formula; space group; functional; result
LaNiSn2; Cmcm, no. 63; r2SCAN; "rms displacement along one axis at 298 K (La) 0.090 Å; rms displacement along one axis at 298 K (Ni) 0.094 Å; rms displacement along one axis at 298 K (Sn) 0.092 Å"
YBiO3; R-3, no. 148; r2SCAN; "rms displacement along one axis at 298 K (Y) 0.077 Å; rms displacement along one axis at 298 K (Bi) 0.087 Å; rms displacement along one axis at 298 K (O) 0.099 Å"
PrOI; P4/nmm, no. 129; r²SCAN+rVV10; "rms displacement along one axis at 298 K (Pr) 0.083 Å; rms displacement along one axis at 298 K (O) 0.090 Å; rms displacement along one axis at 298 K (I) 0.112 Å"
Y5N; R-3m, no. 166; r2SCAN; "rms displacement along one axis at 298 K (Y) 0.094 Å; rms displacement along one axis at 298 K (N) 0.091 Å"
MgAlON; Pca21; r2SCAN; "rms displacement along one axis at 298 K (Mg) 0.071 Å; rms displacement along one axis at 298 K (Al) 0.059 Å; rms displacement along one axis at 298 K (O) 0.070 Å; rms displacement along one axis at 298 K (N) 0.064 Å"
Fe3Co; Cmmm, no. 65; r2SCAN; "rms displacement along one axis at 298 K (Fe) 0.060 Å; rms displacement along one axis at 298 K (Co) 0.059 Å"
Ta3B2; P4/mbm, no. 127; r2SCAN; "rms displacement along one axis at 298 K (Ta) 0.043 Å; rms displacement along one axis at 298 K (B) 0.063 Å"
La2SiO5; C2/c, no. 15; r2SCAN; "rms displacement along one axis at 298 K (La) 0.081 Å; rms displacement along one axis at 298 K (Si) 0.073 Å; rms displacement along one axis at 298 K (O) 0.103 Å"
K2VAs2; Ibam; r²SCAN+rVV10; "rms displacement along one axis at 298 K (K) 0.154 Å; rms displacement along one axis at 298 K (V) 0.109 Å; rms displacement along one axis at 298 K (As) 0.133 Å"
KAgCO3; Ibca, no. 73; r2SCAN; "rms displacement along one axis at 298 K (K) 0.126 Å; rms displacement along one axis at 298 K (Ag) 0.127 Å; rms displacement along one axis at 298 K (C) 0.109 Å; rms displacement along one axis at 298 K (O) 0.129 Å"
KAlF4; P21/m; r2SCAN; "rms displacement along one axis at 298 K (K) 0.125 Å; rms displacement along one axis at 298 K (Al) 0.080 Å; rms displacement along one axis at 298 K (F) 0.118 Å"
HT-clinoenstatite MgSiO3; -; r2SCAN; "rms displacement along one axis at 298 K (Mg) 0.074 Å; rms displacement along one axis at 298 K (Si) 0.062 Å; rms displacement along one axis at 298 K (O) 0.079 Å"
Na2PtO2; Immm, no. 71; r2SCAN; "rms displacement along one axis at 298 K (Na) 0.109 Å; rms displacement along one axis at 298 K (Pt) 0.076 Å; rms displacement along one axis at 298 K (O) 0.091 Å"
BiPdSbO6; P-31c; r2SCAN; "rms displacement along one axis at 298 K (Bi) 0.076 Å; rms displacement along one axis at 298 K (Pd) 0.059 Å; rms displacement along one axis at 298 K (Sb) 0.062 Å; rms displacement along one axis at 298 K (O) 0.085 Å"
Mg4TeSe2S; P-4m2; r²SCAN+rVV10; "rms displacement along one axis at 298 K (Mg) 0.125 Å; rms displacement along one axis at 298 K (Te) 0.123 Å; rms displacement along one axis at 298 K (Se) 0.115 Å; rms displacement along one axis at 298 K (S) 0.110 Å"
Sm3Sb5O12; I-43m, no. 217; r2SCAN; "rms displacement along one axis at 298 K (Sm) 0.079 Å; rms displacement along one axis at 298 K (Sb) 0.079 Å; rms displacement along one axis at 298 K (O) 0.094 Å"
Mg2P2Se6; R-3, no. 148; r²SCAN+rVV10; "rms displacement along one axis at 298 K (Mg) 0.128 Å; rms displacement along one axis at 298 K (P) 0.102 Å; rms displacement along one axis at 298 K (Se) 0.116 Å"
TiRuRhAl; F-43m, no. 216; r2SCAN; "rms displacement along one axis at 298 K (Ti) 0.057 Å; rms displacement along one axis at 298 K (Ru) 0.052 Å; rms displacement along one axis at 298 K (Rh) 0.053 Å; rms displacement along one axis at 298 K (Al) 0.064 Å"
MnCrO3; P-1, no. 2; r²SCAN+U; "rms displacement along one axis at 298 K (Mn) 0.060 Å; rms displacement along one axis at 298 K (Cr) 0.055 Å; rms displacement along one axis at 298 K (O) 0.068 Å"
LaY(AsO4)2; I-4, no. 82; r2SCAN; "rms displacement along one axis at 298 K (La) 0.067 Å; rms displacement along one axis at 298 K (Y) 0.070 Å; rms displacement along one axis at 298 K (As) 0.062 Å; rms displacement along one axis at 298 K (O) 0.084 Å"
chalcopyrite MgSiN2; -; r2SCAN; "rms displacement along one axis at 298 K (Mg) 0.069 Å; rms displacement along one axis at 298 K (Si) 0.052 Å; rms displacement along one axis at 298 K (N) 0.062 Å"
KInBr3; P-3, no. 147; r²SCAN+rVV10; "rms displacement along one axis at 298 K (K) 0.206 Å; rms displacement along one axis at 298 K (In) 0.156 Å; rms displacement along one axis at 298 K (Br) 0.177 Å"
NaBaIrH6; F-43m, no. 216; r2SCAN; "rms displacement along one axis at 298 K (Na) 0.187 Å; rms displacement along one axis at 298 K (Ba) 0.110 Å; rms displacement along one axis at 298 K (Ir) 0.108 Å; rms displacement along one axis at 298 K (H) 0.183 Å"
Ag2BeSnTe4; I-42m, no. 121; r²SCAN+rVV10; "rms displacement along one axis at 298 K (Ag) 0.173 Å; rms displacement along one axis at 298 K (Be) 0.129 Å; rms displacement along one axis at 298 K (Sn) 0.117 Å; rms displacement along one axis at 298 K (Te) 0.127 Å"
Ba2CuGe2O7; P-42_1m, no. 113; r2SCAN; "rms displacement along one axis at 298 K (Ba) 0.102 Å; rms displacement along one axis at 298 K (Cu) 0.104 Å; rms displacement along one axis at 298 K (Ge) 0.082 Å; rms displacement along one axis at 298 K (O) 0.126 Å"
BaLa2PdO5; P4/mbm, no. 127; r2SCAN; "rms displacement along one axis at 298 K (Ba) 0.102 Å; rms displacement along one axis at 298 K (La) 0.070 Å; rms displacement along one axis at 298 K (Pd) 0.065 Å; rms displacement along one axis at 298 K (O) 0.100 Å"
SrNi2Fe(PO4)3; Imma; r²SCAN+U; "rms displacement along one axis at 298 K (Sr) 0.089 Å; rms displacement along one axis at 298 K (Ni) 0.070 Å; rms displacement along one axis at 298 K (Fe) 0.064 Å; rms displacement along one axis at 298 K (P) 0.062 Å; rms displacement along one axis at 298 K (O) 0.080 Å"
beta-K2SO4-type Cs2SeO4; -; r2SCAN; "rms displacement along one axis at 298 K (Cs) 0.149 Å; rms displacement along one axis at 298 K (Se) 0.122 Å; rms displacement along one axis at 298 K (O) 0.178 Å"
Li2B2S5; Cmcm, no. 63; r2SCAN; "rms displacement along one axis at 298 K (Li) 0.175 Å; rms displacement along one axis at 298 K (B) 0.133 Å; rms displacement along one axis at 298 K (S) 0.141 Å"
In4Sb2S9; P-3c1; r2SCAN; "rms displacement along one axis at 298 K (In) 0.115 Å; rms displacement along one axis at 298 K (Sb) 0.123 Å; rms displacement along one axis at 298 K (S) 0.112 Å"
CaSeO4; Cmce; r2SCAN; "rms displacement along one axis at 298 K (Ca) 0.089 Å; rms displacement along one axis at 298 K (Se) 0.078 Å; rms displacement along one axis at 298 K (O) 0.111 Å"
Fe3Si2O8; P21/c; r²SCAN+U; "rms displacement along one axis at 298 K (Fe) 0.069 Å; rms displacement along one axis at 298 K (Si) 0.063 Å; rms displacement along one axis at 298 K (O) 0.077 Å"